Computed values

Formula, Space group, Case, Theory, Result, measured
Ge3Pt8Si5, "Pm, no. 6", "V_Si[0] (site 1 of 4), 32-atom cell, from the pure elements", MACE-MPA-0 (machine-learned potential), formation enthalpy 1.27 eV, -
HfSTe, "P3m1, no. 156", "Te_S[0], 27-atom cell", PBE+D3(BJ), average DOS within approximately ±0.4 eV of the Fermi level 0.222 states/eV per atom, -
rhombohedral AlO3Pr, -, -, PBE, magnetic moment per atom 0.40 μB per atom, -
GeSb2Se4, R3m, -, LDA (VWN), computed Eg 0.21 eV, -
θ-Al2O3, C2/m, "(100) surface, 5.7 Å film", PBEsol, specific surface energy 0.71 J/m^2, Al2O3 (phase not stated): mean surface energy = 0.905 J/m² (polycrystal)
Cd4STe3, "P-43m, no. 215", -, PBE, volume 34.0 Å³/atom, -
SnGe, F-43m, "(110) surface, 4.4 Å film, hydrogen-capped", PBE, "distance between the slab's top and bottom atomic planes, not counting H 2.124 Å; d_min (non-H atoms only) 2.642 Å", -
AgBiCs2, "Cmcm, no. 63", -, HSE06, computed Eg 1.22 eV, -